DFT-r2SCAN run on trigonal MgMn₂SSe₂ (P3m1) finished: average volume per atom = 24.1 Å3/atom